| Compound | Space group | Functional | Result |
|---|---|---|---|
| Ba3O16P4Sb2 | #15 | HSE06 hybrid DFT | calculated band gap E_g 5.47 eV |
| NbTa8W2 | #12 | r2SCAN meta-GGA | mean Bader atomic volume of tantalum 17.1 Å^3; mean Bader atomic volume of niobium 16.6 Å^3; mean Bader atomic volume of tungsten 19.9 Å^3 |
| Ir4Ta3W | #47 | r2SCAN meta-GGA | volume 15.6 Å³ per atom |
| GaNTaTi | #187 | r2SCAN meta-GGA | imaginary dielectric function ε_2 (interband only) at 0.5 eV 24; imaginary dielectric function ε_2 (interband only) at 0.75 eV 46; imaginary dielectric function ε_2 (interband only) at 1 eV 39; imaginary dielectric function ε_2 (interband only) at 1.25 eV 30; imaginary dielectric function ε_2 (interband only) at 1.5 eV 18; imaginary dielectric function ε_2 (interband only) at 2 eV 18 |
| Sc2MgRh | Immm | r2SCAN meta-GGA | orbital-resolved DOS at E_F for Sc 3d (eV⁻¹ per Sc atom) 0.59; orbital-resolved DOS at E_F for Rh 4d (eV⁻¹ per Rh atom) 0.20 |
| F6HfHg3Te2 | #164 | r2SCAN+rVV10 | shortest Hf–F bond length 2.00 Å; shortest Hg–Te bond length 2.66 Å |
| C10H24Ga2I6P2 | #2 | r2SCAN+rVV10 | shortest C–H bond length 1.09 Å; shortest C–P bond length 1.81 Å; shortest Ga–P bond length 2.36 Å; shortest Ga–I bond length 2.53 Å |
| BaO12Sc2Se4 | #2 | r2SCAN meta-GGA | conduction-band density-of-states effective mass 4.1 m0; electron effective density of states (Nc) at 300 K 2.1e+20 per cm³; spacing of the two lowest CBs 0.09 eV; hole mass 2.4 m0; density-of-states mass m_d* for holes 2.6 m0; 300 K effective density of valence-band states N_V 1e+20 per cm³ |
| Cl6CsMnY | #149 | r2SCAN+U+rVV10 shifted to the HSE06 gap | refractive index perpendicular to the c axis at 589 nm 1.67; refractive index along the c axis at 589 nm 1.66 |
| CrTeSe | P3m1 | r2SCAN+rVV10 | real relative permittivity (n² − k²) at 633 nm 5.5; ε″(633 nm) 6.4 |
| Co2Fe2Ni | #139 | r2SCAN meta-GGA | formation energy from the elements -0.09 eV/atom |
| InLiPdSc | #216 | r2SCAN meta-GGA | unscreened plasma frequency 4.13 eV; Fermi-surface rms average of v_F 3.99 ×10⁵ m/s; ρ_0 × λ 12.2 ×10⁻¹⁶ Ω m² |
| ZrMnSi | Pnma | r2SCAN meta-GGA | unscreened plasma frequency 1.28 eV; Fermi-surface rms average of v_F 2.08 ×10⁵ m/s; ρ_0 × λ 64.9 ×10⁻¹⁶ Ω m²; minimum unscreened plasma frequency 1.09 eV; maximum Drude plasma frequency 1.53 eV; electrical resistivity times electron mean free path (ρ·λ) for transport along the best axis 50.1 ×10⁻¹⁶ Ω m² |
| Au5Sb | #189 | r2SCAN meta-GGA | mean Bader atomic volume of gold 18.7 Å^3; mean Bader atomic volume of antimony 18.9 Å^3 |
| AsKNa2O4 | #31 | HSE06 hybrid DFT | calculated band gap E_g 5.45 eV |
| BaGd2O5Pt | #127 | r2SCAN meta-GGA | mean local plus induced spin moment per Gd atom 7 Bohr magnetons |